Simulation summary

Task: estimate the r2SCAN with HSE06 band edges result for Na on Ca's site in CaSe2O5 (Pbca).
Answer: (0/1−) acceptor level above the valence band 1.17 eV and (0/1−) acceptor level below the conduction band 3.73 eV